Computed values

| Compound | Symmetry | Case | Method | Remark | Result |
|---|---|---|---|---|---|
| MnB2TiO6 | R-3 | Al substituting for B, 12.5% Al | LDA | - | net spin moment of the cell 20 μB; largest spin moment on one atom 4.417 μB |
| CrFe2Al | P4/mmm | tungsten-on-chromium substitution, site fraction 1/8 | PBEsol | doubtful | net spin moment of the cell 0.000 μB |
| Ga2AlN3 | P-4m2 | neutral nitrogen vacancy (site 2 of 3), simulation box of 48 atoms | PBEsol | doubtful: the moment doesn't fit the electron count, so bands are partly filled on this k-mesh | net spin moment of the cell 0.554 μB; largest spin moment on one atom 0.045 μB |
| Cd8PS5Te2 | P1 | near configuration | PBEsol | doubtful: the moment doesn't fit the electron count, so bands are partly filled on this k-mesh | net spin moment of the cell 0.595 μB; largest spin moment on one atom 0.135 μB |
| orthorhombic ZnSiN2 | Pna21 | antimony-on-zinc substitution, site fraction 1/8 | PBEsol | - | net spin moment of the cell 1 μB; largest spin moment on one atom 0.171 μB |
| TlCdZrF7 | Cmcm | gold-on-cadmium substitution, site fraction 1/4 | PBEsol | - | net spin moment of the cell 1 μB; largest spin moment on one atom 0.596 μB |
| RbTe | P-62m | neutral Rb interstitial, 36-atom cell | r2SCAN | - | net spin moment of the cell 1 μB; largest spin moment on one atom 0.057 μB |
| Zn2CrAl3O8 | R-3m | neutral zinc vacancy, simulation box of 28 atoms | r2SCAN | - | net spin moment of the cell 4 μB |
| RbKAuP | Amm2 | carbon-on-phosphorus substitution (4-fold site), site fraction 1/8 | r²SCAN+D3(BJ)-ATM | - | net spin moment of the cell 1 μB; largest spin moment on one atom 0.361 μB |
| Na2ScCrSe4 | P2/m | neutral sodium vacancy (site 2 of 2), simulation box of 32 atoms | r²SCAN+rVV10 | doubtful: the moment doesn't fit the electron count, so bands are partly filled on this k-mesh | net spin moment of the cell 11.44 μB; largest spin moment on one atom 3.069 μB |
| GdSeO3Cl | Pnma | N substituting for O (2-fold site), 1 in 12 | rMS-RPBEl | - | net spin moment of the cell 29 μB; largest spin moment on one atom 6.818 μB |
| Rb2NaMnO4 | P21/m | N substituting for O (site 1 of 3), 1 in 16 | BEEF-vdW | - | net spin moment of the cell 6.999 μB; largest spin moment on one atom 1.578 μB |
| MgO2 | Pa-3 | Br substituting for O, 1 in 32 | PBEsol+SOC | - | net spin moment of the cell 0.998 μB; largest spin moment on one atom 0.471 μB; largest orbital moment on one atom, in size 0.000 μB |
| ZnTe | P6422 | arsenic-on-zinc substitution, site fraction 1/12 | r2SCAN | - | net spin moment of the cell 1 μB; largest spin moment on one atom 0.417 μB |
| ordered Mg0.5Cd0.5Se0.75Te0.25 | C2 | copper-on-cadmium substitution, 12.5% Cu doping | r²SCAN+rVV10 | - | net spin moment of the cell 1 μB; largest spin moment on one atom 0.347 μB |
| Al4TiGeO10 | Amm2 | Si substituting for Al (site 2 of 2), 8.33% Si | PBEsol | - | net spin moment of the cell 1 μB; largest spin moment on one atom 0.317 μB |
| scheelite-type BaWO4 | - | neutral fluorine interstitial, simulation box of 24 atoms | rev-vdW-DF2 | - | net spin moment of the cell 1 μB; largest spin moment on one atom 0.487 μB |
| WO3 | P-421m | aluminum-on-tungsten substitution, site fraction 1/8 | LDA | - | net spin moment of the cell 3 μB; largest spin moment on one atom 1.081 μB |
| K2AgVSe4 | Fddd | arsenic-on-selenium substitution, site fraction 1/16 | r2SCAN | - | net spin moment of the cell 1 μB; largest spin moment on one atom 0.314 μB |
| CrPO5 | Cc | vanadium-on-chromium substitution, site fraction 1/4 | PBEsol | - | net spin moment of the cell 3 μB; largest spin moment on one atom 0.787 μB |
| alpha-GeSe | Pnma | Fe substituting for Ge, 1 in 16 | LDA | - | net spin moment of the cell 4 μB; largest spin moment on one atom 3.249 μB |
| alpha-Mg2C3 | - | sodium-on-magnesium substitution, site fraction 1/16 | r²SCAN+D3(BJ)-ATM | doubtful: the moment doesn't fit the electron count, so bands are partly filled on this k-mesh | net spin moment of the cell 0.778 μB; largest spin moment on one atom 0.048 μB |
| Ag3Cu3P2S8 | P1 | cobalt-on-copper substitution (site 2 of 3), site fraction 1/6 | PBEsol | - | net spin moment of the cell 2 μB; largest spin moment on one atom 1.553 μB |
| ZrTi2Sn2S10 | P3m1 | P substituting for S (site 6 of 10), 1 in 30 | r²SCAN+rVV10 | doubtful | net spin moment of the cell 0.990 μB; largest spin moment on one atom 0.285 μB |